With rev-vdW-DF2, we obtain for the band of the O-H stretch of hydrogen-bonded OH bonded to Si (one mode per cell) at the reacting site before the step O-Ru(C5H5)* + HCOOH → O-Ru(O2CH)* + CpH (earlier: RuCp2 binds at O-H and loses Cp as CpH) on α-cristobalite SiO2(101) with 4.9 single silanols per nm² (1.6 nm² cell) (remark: not checked against measurements) an infrared band strength per cell for out-of-plane polarisation of 23 km/mol. With r2SCAN+rVV10, we obtain for the band of the antisymmetric C-H stretch of CH3 bonded to C (2 modes per cell) at the reacting site after the step Si-H* + Hf(NEtMe)4 → Si-NEtMe* + HfH(NEtMe)3 on hydrogen-terminated silicon (100)-(2×1) with one hydrogen atom at each end of every dimer (in-plane cell area of 1.2 nm²) (remark: not checked against measurements; the product may have lower forms) an infrared band strength per cell for out-of-plane polarisation of 10 km/mol. Calculations on the band of the Hf-O stretch of OH bonded to Hf (one mode per cell) at the reacting site before the step O-H* + MoOCl4 → O-MoOCl3* + HCl on hydroxylated monoclinic HfO2(-111) with terminal and bridging OH densities of 2.3 and 2.3 nm⁻² respectively (in-plane cell area of 1.3 nm²) with DFT (PBEsol) (remark: not checked against measurements; other bonds also changed, which the equation doesn't show; less sure, as it couples to atoms that were held) yield an infrared band strength per cell for out-of-plane polarisation of 22 km/mol. With rev-vdW-DF2, we obtain for the band of the bend of NH bonded to two Si (mixed with the torsion of NH2 bonded to Si; the lower in wavenumber of 2 such; one mode per cell) at the reacting site after the step N-H* + HfCl4 → N-HfCl3* + HCl on (0001)-oriented β-Si3N4 with 6.0 NH2 and 6.0 NH surface species per nm² (in-plane cell area of 1.5 nm²) (remark: not checked against measurements; the product may have lower forms) an infrared band strength per cell for out-of-plane polarisation of 0.4 km/mol. With r2SCAN+rVV10, we obtain for the band of the bend of GeH bonded to Ge and two Si (2 modes per cell) at the reacting site after the step Si-H* + MoO2Cl2 → Si-MoO2Cl* + HCl on hydrogen-terminated Si0.5Ge0.5(100) (2×1 reconstruction, one hydrogen atom at each end of every dimer) (in-plane cell area of 1.2 nm²) (remark: not checked against measurements; one random arrangement of the alloy; the product may have lower forms) an infrared band strength per cell for out-of-plane polarisation of 0.4 km/mol. Calculations on the band of the scissor of CH2 bonded to C and Zn (one mode per cell) at the reacting site after the step ZnEt2 → ZnEt* + Et* on Ru(0001) surface with a (2×2) overlayer of O in hcp hollows at 0.25 ML coverage (in-plane cell area of 1.0 nm²) with rev-vdW-DF2 (remark: not checked against measurements; the product may have lower forms) yield an infrared band strength per cell for out-of-plane polarisation of 0.4 km/mol. With rev-vdW-DF2, we obtain for the band of the O-H stretch of weakly hydrogen-bonded OH bonded to Ga (one mode per cell) at the reacting site after the step O-ZrCl3* + H2O → O-ZrCl2(OH)* + HCl (earlier: ZrCl4 binds at O-H and loses Cl as HCl) on amorphous InGaZnO4 with 6.9 OH per nm² (1.2 nm² cell) (remark: not checked against measurements; one small patch, and a learned potential made the glass; other bonds also changed, which the equation doesn't show; the product may have lower forms) an infrared band strength per cell for out-of-plane polarisation of 1.6 km/mol.